[HSEsol] tetragonal Co1 Nb1 Se2 in P4̄m2, +2.4% (001) biaxial strain: calculated bandgap energy = 0.00 eV